Calculated properties

Within MACE-MPA-0 (machine-learned potential), Cd1 Ga1 Zr4 (I422, tetragonal) (-2% uniaxial strain along [110]) is found to have a strain energy E_s of 1.824 meV atom⁻¹ and a uniaxial stress σ (positive in tension) of -1.319 GPa.
Within r2SCAN, Cs3RbPd2TeSe3 (P1) (remark: doubtful) is found to have a CBM effective mass of 0.79 m₀.
Hf1 Ir2 La1 (P4/mmm, tetragonal) was studied in vdW-DF-cx, where its mean density of states in a window of roughly ±0.2 eV centred on E_F equals 0.813 states/eV per atom and its average band velocity magnitude at E_F equals 3.414 10⁵ m/s.
Within r2SCAN, Mg2 N3 Ta1 (C2/m, monoclinic) is found to have a CBM effective mass of 0.41 m₀.